formula	space group	theory	formation enthalpy [eV atom⁻¹]
Fe6O7	C2	r2SCAN+U+rVV10	-1.5
BeGa2GeAs4	No. 121	r2SCAN	-0.3
Sr2Ni2Zn	No. 164	r2SCAN+rVV10	-0.1
LiNiVO4	No. 74	r2SCAN	-2.2
LiCdSiO3(OH)	P21	r2SCAN+D4	-2.1
Sr2Pd2Sb	No. 71	r2SCAN	-0.9
ordered CaGe0.25Si0.75	No. 25	r2SCAN	-0.6
TaNb2C2HS	P-3m1	r2SCAN	-0.7
CaThTe2	P4/mmm	r2SCAN+rVV10	-1.5
NaSr7Ti8N16	No. 99	r2SCAN	-1.5
ordered GaGe0.5Si0.5Te	No. 160	r2SCAN+rVV10	-0.3
H2Si2C2O	No. 164	r2SCAN+rVV10	-0.8
CsPd10Sn2Te4	No. 123	r2SCAN+rVV10	-0.5
CaHf8O17	No. 146	r2SCAN	-3.7
TaRh6Tl5	No. 65	r2SCAN	0.0
ThV26	No. 229	r2SCAN	0.0